Within RPBE//rev-vdW-DF2, SiH3SiH2SiH2 on Si-terminated CoSi2(111) with a preadsorbed CH2CHCH2 density of 6.3 × 10¹⁴ cm⁻² (surface cell area 1.12 nm²) (remark: the same calculation in rev-vdW-DF2 missed its lab check on clean surfaces; the surface itself rearranges; the layer rearranges into a higher form than its reference, and a lower one may exist; an adsorbed state may be short-lived; a pose with a barely broken bond is lower; the search may have missed a lower arrangement of the layer) is found to have a coverage-induced change in adsorption energy from the clean surface (positive if weaker) of 2.56 eV.

The band of the antisymmetric Si-H stretch of SiH2 bonded to Cl and Sn (one mode per cell) at the reacting site after the step SiH2Cl2(g) → SiH2Cl* + Cl* (at the two atoms of one dimer (bare Si and bare Sn)) on (2×1) Si(001) with H termination everywhere else (cell area 2.4 nm²) was studied in rev-vdW-DF2 (remark: the product may have lower forms), where its d_avg of the bonds involved in the stretching mode equals 1.494 Å.

An O atom (neighbours Ga at 1.87 Å (which has 5 O), Ga at 1.99 Å (5 O), In at 2.08 Å (6 O); 2.54 Å from the defect) at interstitial H (charge -1; as H on metal; nearest metals In at 1.9 Å, In at 1.9 Å, Ga at 2.5 Å, Ga at 2.6 Å and In at 3.2 Å) in amorphous ternary oxide containing indium and gallium in a mole ratio of 2 to 1 was studied in r2SCAN meta-GGA (remark: not checked against measurements; a learned potential made the glass; usually not the lowest form at this charge; includes a lasting rearrangement of the glass; without the cell's charged background, about 0.2 eV higher per unit of positive charge; with the core hole its sign may differ), where its ΔE_B(O 1s, initial state) with respect to the pristine-film O average equals -0.56 eV and its ΔE_B(O 1s, initial state) with respect to the same site in the defect-free cell equals -0.47 eV.

Within PBE0-D3(BJ)//ωB97X-D3(BJ), the reaction ZrF2(OH)2(g) + e⁻ → ZrF(OH)2⁻(g) + F(g) (remark: not checked against measurements) is found to have a thermochemical threshold E_th(0 K) of 6.14 eV.

Within r2SCAN+rVV10, wurtzite AlN with Sc on 41.7% of the cation sites ((0001) film at -1% biaxial strain, one quasi-random Al28Sc20N48 cell, single domain) (remark: not checked against measurements; functionals disagree widely) is found to have an e33 of 2.42 C m⁻².

Within r2SCAN-D4//PBE0-D3(BJ), the gas-phase reaction SiH3N(C(CH3)(NCH(CH3)2))(CH(CH3)2) → SiHN(C(CH3)(NCH(CH3)2))(CH(CH3)2) + H2 (remark: the same calculation in ωB97M-V missed its lab check on main-group barriers) is found to have an activation enthalpy of an individual reaction step at 298 K of 207.7 kJ/mol.

Within PBEsol ΔSCF on HSE06 geometries, an O atom (bonded to 3 Zn at 1.90 to 2.03 Å and 1 Hf at 2.42 Å; 2.6 Å from the defect's centre; 1.2 Å into the amorphous InGaZn4O7 from the interface) at an O vacancy with added NH (charge 0; 1.2 Å into the amorphous InGaZn4O7 from the interface) in a stack of non-crystalline HfO2 layer over a non-crystalline InGaZn4O7 underlayer (remark: atoms' shifts narrowly missed their lab check; one small model of the interface) is found to have a defect-induced shift in the O 1s binding energy of the same atom of -0.03 eV, an initial-state contribution to the O 1s core-level shift relative to the same atom without the defect of 0.01 eV and a final-state contribution to the O 1s core-level shift relative to the same atom without the defect of -0.04 eV.

a polar tetragonal (P4mm) BaTiO3(001) slab between the (001) faces of two short-circuited iron electrodes (abrupt interfaces, bcc Fe metal strained to match a single-domain, BaO-terminated film of 17 cation planes) was studied in r2SCAN+rVV10 (remark: the same calculation in HSE06 missed its lab check; sensitive to the k-mesh; carriers spilled into the film in r2SCAN+rVV10, so barriers and fields reflect a pinned band edge, not the interface), where its Schottky barrier for electrons Φ_Bn (P away from the contact) equals -0.22 eV, its electron Schottky barrier height with polarization pointing toward the interface equals -0.19 eV, its p-type SBH (polarization away from the interface) equals 2.42 eV and its φ_Bp at the interface where P points from the film into the electrode equals 2.39 eV.